Relaxed structures from a DFT study of the reaction Ni(CH2CHCH2)2* → Ni(CH2CHCH2)(CH2CHCH)* + H* on Si-terminated NiSi2(111) precovered with 15.6 Si per nm²

They can include metastable forms and reference structures, such as a clean host or a free molecule. Learned potentials proposed many of the starting structures, and made any amorphous part.

A slab (Ni36Si90), relaxed in rev-vdW-DF2 with the first 54 atoms held:
126
Lattice="11.5344 0 0 -5.7672 9.9891 0 0 0 32.5" pbc="T T F"
Si 0 2.22 6
Si 3.845 2.22 6
Si 7.69 2.22 6
Si -1.922 5.55 6
Si 1.922 5.55 6
Si 5.767 5.55 6
Si -3.845 8.879 6
Si 0 8.879 6
Si 3.845 8.879 6
Ni 1.922 1.11 6.785
Ni 5.767 1.11 6.785
Ni 9.612 1.11 6.785
Ni 0 4.44 6.785
Ni 3.845 4.44 6.785
Ni 7.69 4.44 6.785
Ni -1.922 7.769 6.785
Ni 1.922 7.769 6.785
Ni 5.767 7.769 6.785
Si 0 0 7.57
Si 3.845 0 7.57
Si 7.69 0 7.57
Si -1.922 3.33 7.57
Si 1.922 3.33 7.57
Si 5.767 3.33 7.57
Si -3.845 6.659 7.57
Si 0 6.659 7.57
Si 3.845 6.659 7.57
Si 1.922 1.11 9.139
Si 5.767 1.11 9.139
Si 9.612 1.11 9.139
Si 0 4.44 9.139
Si 3.845 4.44 9.139
Si 7.69 4.44 9.139
Si -1.922 7.769 9.139
Si 1.922 7.769 9.139
Si 5.767 7.769 9.139
Ni 0 0 9.924
Ni 3.845 0 9.924
Ni 7.69 0 9.924
Ni -1.922 3.33 9.924
Ni 1.922 3.33 9.924
Ni 5.767 3.33 9.924
Ni -3.845 6.659 9.924
Ni 0 6.659 9.924
Ni 3.845 6.659 9.924
Si 0 2.22 10.709
Si 3.845 2.22 10.709
Si 7.69 2.22 10.709
Si -1.922 5.55 10.709
Si 1.922 5.55 10.709
Si 5.767 5.55 10.709
Si -3.845 8.879 10.709
Si 0 8.879 10.709
Si 3.845 8.879 10.709
Si -1.893 3.342 12.281
Si 1.952 3.323 12.267
Si 5.797 3.325 12.266
Si 3.871 6.626 12.275
Si -3.81 6.662 12.278
Si 0.021 6.66 12.276
Si -5.736 9.977 12.283
Si -1.892 9.951 12.29
Si 1.947 9.976 12.282
Ni 3.877 2.183 13.018
Ni 3.874 8.822 13.041
Ni 0.05 2.239 13.06
Ni 7.702 2.238 13.061
Ni 1.918 5.539 13.07
Ni 5.829 5.544 13.069
Ni -1.894 5.559 13.071
Ni -3.829 8.872 13.112
Ni 0.047 8.867 13.112
Si 9.641 1.085 13.681
Si 3.873 4.421 13.702
Si 1.958 1.11 13.856
Si 5.797 1.107 13.852
Si 0.005 4.45 13.904
Si 7.746 4.45 13.902
Si 1.959 7.742 13.899
Si 5.795 7.745 13.9
Si -1.892 7.768 13.896
Si 0.044 2.241 15.419
Si 3.891 2.173 15.368
Si 7.744 2.239 15.417
Si 1.945 5.535 15.43
Si 5.84 5.538 15.432
Si -1.874 5.582 15.448
Si 3.891 8.792 15.401
Si -3.828 8.873 15.484
Si 0.075 8.875 15.482
Ni 9.664 1.021 15.901
Ni 3.895 4.365 15.928
Ni 1.987 1.113 16.217
Ni 5.803 1.113 16.215
Ni -0.026 4.433 16.284
Ni 7.815 4.435 16.279
Ni 2.006 7.719 16.302
Ni 5.777 7.719 16.307
Ni -1.875 7.783 16.263
Si -0.011 0.025 16.832
Si 7.802 0.026 16.829
Si 2.009 3.38 16.848
Si 5.783 3.378 16.842
Si 3.896 0.041 16.989
Si 9.659 3.147 16.955
Si 3.892 6.487 16.974
Si -3.796 6.675 17.028
Si 0.047 6.673 17.028
Si 2.041 1.516 18.674
Si 5.748 1.516 18.674
Si -1.867 8.119 18.69
Si -0.089 4.809 18.763
Si 7.884 4.804 18.758
Si 2.094 8.128 18.752
Si 5.702 8.131 18.753
Si 9.661 2.02 19.083
Si 3.895 5.32 19.094
Si -0.019 0.512 19.192
Si 7.813 0.511 19.185
Si 2.033 3.851 19.232
Si 5.763 3.85 19.226
Si 3.898 0.376 19.62
Si -3.838 7.095 19.576
Si 0.106 7.095 19.583
Si -1.866 4.126 20.248
Si 3.902 7.44 20.213
